RbYIn2Br6 (R3) by DFT (r2SCAN) (remark: doubtful) → CBM effective mass 1.91 m₀
MgTiN2 (I-42d) by PBEsol+DMFT → max. long-lived d moment (PM state) 0.000 Bohr magnetons, largest instantaneous d-electron local moment 1.377 Bohr magnetons
TiIn7 (Fm-3m) by DFT (PBEsol) → cell volume per atom 23.0 A^3/atom
Co3Fe2Ni2 (R3m) by SevenNet-0 (machine-learned potential) (remark: without LO-TO splitting) → highest-frequency Γ mode without LO–TO splitting 330 1/cm